Computed values

Compound; Case; Theory; Remark; Result
Sb-doped In2O3 (Ia-3, 9.5×10²⁰ cm⁻³, 3.12% of In sites substituted); ordered array of neutral impurities, 6 nearest-neighbor O, pure host's r2SCAN lattice, local symmetry -3, spin-orbit coupling neglected; LAK on r²SCAN geometries; "the same calculation in HSE06 missed its lab check; another form is close in energy, and other methods may prefer it"; "shift of the absorption onset to higher energy on filling the rigid bands of the undoped host with as many electrons 1.680 eV; optical mass m_opt of the unperturbed host bands filled to the same electron concentration 0.463 m_e; unscreened plasma energy Ep for an equal density of conduction electrons in the frozen band structure of the undoped crystal 2.39 eV"
heavily doped GaAs (F-43m) with 3.12% substitution of Ga by Zn ([Zn] = 6.9×10²⁰ cm⁻³); neutral dopants arranged periodically, fixed undoped r2SCAN cell, without spin-orbit interaction; r2SCAN meta-GGA; the same calculation in HSE06 missed its lab check; "optical bandgap increase with EF lowered rigidly in the undoped host bands to give the same hole count 0.417 eV; optical effective mass of the undoped host at the same hole concentration in the rigid-band approximation 0.409 m_e; unscreened plasmon energy of the undoped host at matched hole density in the rigid-band approximation (RBA) 1.52 eV"
heavily doped GaAs (F-43m) with 1.56% substitution of As by Se ([Se] = 3.4×10²⁰ cm⁻³); neutral dopants arranged periodically, fixed undoped r2SCAN cell, without spin-orbit interaction; r2SCAN meta-GGA; the same calculation in HSE06 missed its lab check; "shift of the absorption onset to higher energy on filling the rigid bands of the undoped host with as many electrons 0.667 eV; optical mass m_opt of the unperturbed host bands filled to the same electron concentration 0.176 m_e; unscreened plasma energy Ep for an equal density of conduction electrons in the frozen band structure of the undoped crystal 1.64 eV"
heavily doped InAs (F-43m) with 3.12% substitution of As by S ([S] = 5.6×10²⁰ cm⁻³); periodic impurity array (q = 0), undoped r2SCAN+rVV10 latt. params., w/o SOC; r2SCAN meta-GGA; the same calculation in HSE06 missed its lab check; "shift of the absorption onset to higher energy on filling the rigid bands of the undoped host with as many electrons 1.426 eV; optical mass m_opt of the unperturbed host bands filled to the same electron concentration 0.237 m_e; unscreened plasma energy Ep for an equal density of conduction electrons in the frozen band structure of the undoped crystal 1.80 eV"